Simulation summary

Cu5SnSi (space group P4/mmm) / GGA-PBEsol / volume per atom: 13.7 A^3/atom
hexagonal ordered Hf₀.₇₅Ti₀.₂₅P (space group P6̄m2, No. 187), P-6m2 order with 50% unlike pairs / r²SCAN / density of states within about 0.4 eV of the Fermi energy: 0.308 states/eV per atom / energy relative to the ordered P3m1 structure: -0.114 meV/atom
trigonal V₂C (space group P3̄m1, No. 164) / HSE (remark: doubtful) / average vF: 2.804 10⁵ m/s
RuCo3 (space group P4/mmm), on the lattice of MnCo3 / GGA-PBEsol / spin polarisation in the vicinity of the Fermi level: -45.28 % / maximum site-projected spin moment: 1.706 μ_B